compound; symmetry; case; functional; remark; density of states N(E) averaged over approximately EF ± 0.4 eV [states/eV per atom]; maximum site-projected spin moment [Bohr magnetons]
Cu2As2O7; C2/m; +1.6% uniaxial strain along [001]; DFT-LDA; doubtful: the run may have ended in a false, metastable or unconverged electronic or spin state; 0.396; 0.001